Computed values

At the HSE06 + Boltzmann transport with a constant relaxation time level, Nb₅B₆ (Cmmm, orthorhombic) (geometry optimized at the r²SCAN level, axis convention a < c < b) (remark: the same calculation in r2SCAN missed its lab check on Hall coefficients for a constant mean free path) shows an ordinary low-field Hall coefficient RH for B ∥ a at 295 K (negative for electrons) of -6.49 ×10⁻¹⁰ m³/C, an initial slope dρ_H/dB of the ordinary Hall resistivity for B ∥ b at 295 K (negative if electron-like) of -2.75 ×10⁻¹⁰ m³/C, an ordinary part of the weak-field Hall coefficient at 295 K for H//c (RH < 0 if electron-like) of -1.06 ×10⁻¹⁰ m³/C and an ordinary ⟨RH⟩ (295 K, B → 0, orientation average) of -3.44 ×10⁻¹⁰ m³/C.
According to r²SCAN + Boltzmann transport with a constant relaxation time, LaIrSi3 (I4mm) (r2SCAN structure) (remark: this method missed its lab check on Hall coefficients for a constant mean free path) has an ordinary low-field Hall coefficient RH for B ∥ a at 295 K (negative for electrons) of 1.26 ×10⁻¹⁰ m³/C, an ordinary part of the weak-field Hall coefficient at 295 K for H//c (RH < 0 if electron-like) of 3.23 ×10⁻¹⁰ m³/C and an ordinary ⟨RH⟩ (295 K, B → 0, orientation average) of 1.92 ×10⁻¹⁰ m³/C.
According to HSE06 + Boltzmann transport with a constant mean free path, Sr₂Bi₃ (Pnna, orthorhombic) (structure relaxed with r2SCAN, axes chosen so that a > b > c) (remark: the same calculation in r2SCAN missed its lab check; without dispersion, so weakly bound layers or chains may lie too far apart; so anisotropic that a polycrystal's value can lie far from the mean) has an ordinary low-field Hall coefficient RH for B ∥ a at 295 K (negative for electrons) of 1.70 ×10⁻¹⁰ m³/C, an initial slope dρ_H/dB of the ordinary Hall resistivity for B ∥ b at 295 K (negative if electron-like) of -11.8 ×10⁻¹⁰ m³/C, an ordinary part of the weak-field Hall coefficient at 295 K for H//c (RH < 0 if electron-like) of -10.0 ×10⁻¹⁰ m³/C and an ordinary ⟨RH⟩ (295 K, B → 0, orientation average) of -6.72 ×10⁻¹⁰ m³/C.
According to LAK + Boltzmann transport with a constant relaxation time, LaMgSi₂ (I4₁/amd, tetragonal) (r2SCAN-relaxed structure) (remark: the same calculation in r2SCAN missed its lab check on Hall coefficients for a constant mean free path; so anisotropic that a polycrystal's value can lie far from the mean) has an ordinary low-field Hall coefficient RH for B ∥ a at 295 K (negative for electrons) of -3.13 ×10⁻¹⁰ m³/C, an ordinary part of the weak-field Hall coefficient at 295 K for H//c (RH < 0 if electron-like) of -4.28 ×10⁻¹⁰ m³/C and an ordinary ⟨RH⟩ (295 K, B → 0, orientation average) of -3.52 ×10⁻¹⁰ m³/C.
According to HSE06 + Boltzmann transport with a constant relaxation time, LuPtAs (P63/mmc) (r2SCAN structure) (remark: the same calculation in r2SCAN missed its lab check on Hall coefficients for a constant mean free path; so anisotropic that a polycrystal's value can lie far from the mean) has an ordinary low-field Hall coefficient RH for B ∥ a at 295 K (negative for electrons) of -3.97 ×10⁻¹⁰ m³/C, an ordinary part of the weak-field Hall coefficient at 295 K for H//c (RH < 0 if electron-like) of 28.6 ×10⁻¹⁰ m³/C and an ordinary ⟨RH⟩ (295 K, B → 0, orientation average) of 6.88 ×10⁻¹⁰ m³/C.
At the r²SCAN + Boltzmann transport with a constant relaxation time level, Li2BaMg2Si2 (R-3m) (r2SCAN structure) (remark: this method missed its lab check on Hall coefficients for a constant mean free path; its Fermi surface is small, so slight doping could change this greatly; it has a gap, or nearly one, in some functional, so may be no metal) shows an ordinary low-field Hall coefficient RH for B ∥ a at 295 K (negative for electrons) of -137 ×10⁻¹⁰ m³/C, an ordinary part of the weak-field Hall coefficient at 295 K for H//c (RH < 0 if electron-like) of 110 ×10⁻¹⁰ m³/C and an ordinary ⟨RH⟩ (295 K, B → 0, orientation average) of -54.9 ×10⁻¹⁰ m³/C.
At the LAK + Boltzmann transport with a constant relaxation time level, Zr₆PtSb₂ (P6̄2m, hexagonal) (r2SCAN-relaxed structure) (remark: the same calculation in r2SCAN missed its lab check on Hall coefficients for a constant mean free path; so anisotropic that a polycrystal's value can lie far from the mean) shows an ordinary low-field Hall coefficient RH for B ∥ a at 295 K (negative for electrons) of -0.456 ×10⁻¹⁰ m³/C, an ordinary part of the weak-field Hall coefficient at 295 K for H//c (RH < 0 if electron-like) of 22.0 ×10⁻¹⁰ m³/C and an ordinary ⟨RH⟩ (295 K, B → 0, orientation average) of 7.03 ×10⁻¹⁰ m³/C.
According to r²SCAN + Boltzmann transport with a constant relaxation time, Nb₃Al₂C (P4₁32, cubic) (r2SCAN-relaxed structure) (remark: this method missed its lab check on Hall coefficients for a constant mean free path) has an initial slope dρ_H/dB of the ordinary Hall resistivity at 295 K (negative if electron-like) of -8.35 ×10⁻¹⁰ m³/C.